Simulation summary

Li2VNbO6 (No. 148) (lattice fixed to that of Li2TaNbO6) was studied in DFT (PBE), where its mean distance to the nearest neighbour equals 1.966 Å and its mean distance from the V site to its 6 nearest neighbours equals 1.912 Å. ordered Sn0.5Si0.5O2 (No. 5) (under uniaxial strain of +3% in the [001] direction, other dimensions fixed) was studied in DFT (PBEsol), where its mean distance to the nearest neighbour equals 1.702 Å, its shortest distance from Sn to its first shell of neighbours equals 1.921 Å and its longest distance from Sn to its first shell of neighbours equals 1.945 Å. Within DFT (PBEsol), Ru3Pt (Pm-3m) (on the lattice of Fe3Pt) is found to have a mean distance to the nearest neighbour of 2.594 Å and a mean distance from the Ru site to its 12 nearest neighbours of 2.594 Å. TiSO5 (Pnma) (+1.6% biaxial strain in the (001) plane, other dimensions held) was studied in DFT (PBEsol), where its mean distance to the nearest neighbour equals 1.568 Å, its shortest distance from S to its first shell of neighbours equals 1.466 Å and its longest distance from S to its first shell of neighbours equals 1.490 Å. Within DFT (PBE), vanadium diboride (VB2) (No. 191) (lattice fixed to that of TiB2) is found to have a mean distance to the nearest neighbour of 1.961 Å and a mean distance from the V site to its 12 nearest neighbours of 2.380 Å. Within DFT (PBEsol), ordered Mg0.5Cd0.25Zn0.25S (No. 156) (lattice fixed to that of Mg2CdZnSe4) is found to have a mean distance to the nearest neighbour of 2.521 Å and a mean distance from the S site to its 4 nearest neighbours of 2.557 Å. Within DFT (PBEsol), MnCo4Ni3 (No. 115) ((100)-plane biaxial strain: +1.6%, cell clamped out of plane) is found to have a mean distance to the nearest neighbour of 2.456 Å, a shortest distance from Co to its first shell of neighbours of 2.440 Å and a longest distance from Co to its first shell of neighbours of 2.543 Å. A nanosheet of vanadium pentoxide (V2O5) (uniaxial strain of +3% parallel to the shortest primitive vector, no Poisson relaxation) was studied in DFT (PBE), where its mean distance to the nearest neighbour equals 1.708 Å, its height between the outermost atoms equals 4.354 Å, its shortest distance from V to its first shell of neighbours equals 1.573 Å and its longest distance from V to its first shell of neighbours equals 1.573 Å. W3GeSi5 (No. 8) (under uniaxial strain of +3% in the [010] direction, other dimensions fixed) was studied in DFT (r2SCAN), where its mean distance to the nearest neighbour equals 2.587 Å, its shortest distance from W to its first shell of neighbours equals 2.592 Å and its longest distance from W to its first shell of neighbours equals 2.703 Å. AlBNP (P3m1) (on the lattice of GaBNP) was studied in PBE+D3(BJ), where its mean distance to the nearest neighbour equals 1.905 Å and its mean distance from the Al site to its first shell of neighbours equals 2.090 Å. Within DFT (LDA), a nanosheet of tungsten disulfide (WS2) is found to have a mean distance to the nearest neighbour of 2.386 Å, a height between the outermost atoms of 3.121 Å, a lattice constant a of 3.125 Å and a mean distance from the S site to its 3 nearest neighbours of 2.386 Å. Within DFT (r2SCAN), LaTi2BiO6 (R32) (+1.6% biaxial strain in the (0001) plane, other dimensions held) is found to have a mean distance to the nearest neighbour of 2.116 Å, a shortest distance from La to its first shell of neighbours of 2.455 Å and a longest distance from La to its first shell of neighbours of 2.779 Å. A nanosheet of ordered In0.5Ga0.5S0.5Se0.5 (uniaxial strain ε_yy = +4.8%, y in-plane and ⊥ shortest lattice vector) was studied in DFT (PBE), where its mean distance to the nearest neighbour equals 2.535 Å, its height between the outermost atoms equals 4.973 Å, its shortest distance from S to its first shell of neighbours equals 2.437 Å, its longest distance from S to its first shell of neighbours equals 2.511 Å and its transverse strain in the plane equals -1.012 %. NbV2MoS6 (No. 146) ((0001)-plane biaxial strain: +1.5%, cell clamped out of plane) was studied in DFT (PBEsol), where its mean distance to the nearest neighbour equals 2.380 Å, its shortest distance from Nb to its first shell of neighbours equals 2.431 Å and its longest distance from Nb to its first shell of neighbours equals 2.481 Å. TiCoPtAl (No. 99) (lattice fixed to that of TiRuPtAl) was studied in DFT (PBEsol), where its mean distance to the nearest neighbour equals 2.614 Å and its mean distance from the Co site to its 14 nearest neighbours equals 2.798 Å. Pb2HgTe3 (No. 44) (lattice fixed to that of Cd2HgTe3) was studied in DFT (PBE), where its mean distance to the nearest neighbour equals 2.877 Å and its mean distance from the Pb site to its 4 nearest neighbours equals 3.035 Å. BaSnO2 (P4mm) (-2.25% biaxial strain in the (001) plane, other dimensions held) was studied in DFT (PBE), where its mean distance to the nearest neighbour equals 2.311 Å, its shortest distance from Sn to its first shell of neighbours equals 2.206 Å and its longest distance from Sn to its first shell of neighbours equals 2.206 Å. FeNiB2 (No. 26) (+0.75% [001]/[010] shear strain) was studied in DFT (PBEsol), where its mean distance to the nearest neighbour equals 1.950 Å, its shortest distance from Ni to its first shell of neighbours equals 2.067 Å and its longest distance from Ni to its first shell of neighbours equals 2.150 Å. Within DFT (PBE), ZrMo3Fe3Sn6 (Cmm2) (on the lattice of ZrMo3Fe3Ge6) is found to have a mean distance to the nearest neighbour of 2.608 Å and a mean distance from the Sn site to its first shell of neighbours of 2.657 Å. ordered Ba0.5Ca0.5RuO3 (No. 123) (lattice fixed to that of BaCaZr2O6) was studied in DFT (PBE), where its mean distance to the nearest neighbour equals 2.240 Å and its mean distance from the Ru site to its 6 nearest neighbours equals 2.094 Å. Within DFT (PBE), stannite-type Cu2FeGeS4 (under uniaxial strain of +1.6% in the [001] direction, other dimensions fixed) (remark: not the ground state) is found to have a mean distance to the nearest neighbour of 2.313 Å, a shortest distance from Fe to its first shell of neighbours of 2.311 Å and a longest distance from Fe to its first shell of neighbours of 2.311 Å. Ga4TeSe3 (P3m1) (+1.5% shear strain between [1-100] and [0001]) was studied in PBE+D3(BJ), where its mean distance to the nearest neighbour equals 2.492 Å, its shortest distance from Te to its first shell of neighbours equals 2.620 Å and its longest distance from Te to its first shell of neighbours equals 2.622 Å. Within DFT (PBE), Sr2TiNbO6 (No. 87) ((001)-plane biaxial strain: +3%, cell clamped out of plane) is found to have a mean distance to the nearest neighbour of 2.191 Å, a shortest distance from Nb to its first shell of neighbours of 2.017 Å and a longest distance from Nb to its first shell of neighbours of 2.055 Å. Within DFT (PBEsol), Mg2HgIn2Ga (Pm) (on the lattice of Mg2HgIn2Pb) is found to have a mean distance to the nearest neighbour of 2.968 Å and a mean distance from the Ga site to its 12 nearest neighbours of 3.299 Å.